Calculations on a W atom occupying a Sb lattice site in Ba4Sb6O19 (I23) with DD-RSH-CAM (remark: further charges may be stable) yield a donor level (+/0) above E_v of 2.67 eV and a donor level (+/0) below E_c of 1.60 eV.
Calculations on a random substitutional alloy of Si0.373Ge0.627 (Fd-3m) with r2SCAN yield an average NN distance d(Si–Si) of 2.37 angstrom, an average nearest-neighbor distance d(Si–Ge) of 2.41 angstrom and an average NN distance d(Ge–Ge) of 2.45 angstrom.
With r2SCAN, we obtain for the V7Ge(101) surface (I4/mmm) (top layer a half layer of Ge, then V) a mean in-plane tensile surface stress of 1.6 N/m.
With r²SCAN+rVV10 with HSE06 band edges, we obtain for F on Se's site in Tl3VSe4 (I-43m) a donor level (+/0) above E_v of 1.47 eV, a donor level (+/0) below E_c of 0.83 eV, an acceptor level (0/−) above E_v of 1.58 eV and an acceptor level (0/−) below E_c of 0.72 eV.